Computed values

According to G0W0 from r²SCAN, Na₂CaNb₄O₈ in P2/c, #13 has a calculated minimum direct G0W0 band gap without excitonic effects of 2.46 eV.
According to DFT-r2SCAN, the (11-24) surface of SrBeSi in P63/mmc has a workfunction of 3.26 eV.
According to DFT-r2SCAN, RuP₄ in P4₁2₁2, #92 has a G of 113 GPa and a modulus of elasticity of 273 GPa.
At the DFT-r2SCAN level, C15 ZrFe₂ in Fd-3m, #227 shows an enthalpy of formation of -0.20 eV per atom. When it is measured, the formation enthalpy is -75 kJ/mol.
According to G0W0 with spin-orbit coupling, olivine-type Mg₂GeS₄ has a calculated band gap of 4.21 eV.
At the r²SCAN+U level, MnFe₂CrO₆ in P1, #1 shows a ρ_calc of 5.20 g/cm^3 and an energy above the convex hull of competing phases of 29 meV atom⁻¹.
According to DFT-HSE06, π-TmBO₃ (remark: 4f levels left out) has a calculated direct gap E_g^dir of 7.58 eV.
At the r²SCAN+rVV10 level, ScTe in P-6m2, #187 shows a calculated band gap of 0.00 eV.
At the DFT-r2SCAN level, the (11-22) facet of CaTa₂O₆ in P-31m, #162 shows a surface energy γ of 0.98 J/m^2.
According to r²SCAN+rVV10, the (01-12) facet of RePt₂ in P-3m1, #164 has a workfunction of 5.07 eV.
At the HSE06+D3 level, LiBe₅NOF₁₂ in P1, #1 shows a calculated band gap of 4.56 eV.
At the DFT-r2SCAN level, TiW₃B₄ in Pmm2, #25 shows a G of 225 GPa and a modulus of elasticity of 549 GPa.